Calculated properties

## niobium dioxide [No. 12]
PBEsol results
calculated band gap: 0.00 eV
measured: NbO2 (I41/a): band gap 0.88 eV

## La-Ir-Pb compound LaIrPb3 [No. 107]
PET-MAD-S 1.6 (machine-learned potential) results
remark: without LO-TO splitting
top zone-centre optical mode: 179 cm^-1

## hexagonal diamond silicon [No. 194], +2.4% [0001] uniaxial strain
LDA results
lowest zone-centre optic mode frequency (negative when imaginary): 104.8 cm^-1

## AuGaNBr [No. 160]
r2SCAN results
remark: doubtful
mean carrier speed at the Fermi energy: 2.438 10⁵ m/s